| crystal | symmetry | case | functional | remark | energy relative to the Imm2 order with 67% unlike pairs [meV/atom] |
|---|---|---|---|---|---|
| BiInSb2Te6 | C2, No. 5 | C2 site ordering, fraction of unlike pairs = 54% | TM | doubtful: it includes the strain energy of another functional's geometry | -1.788 |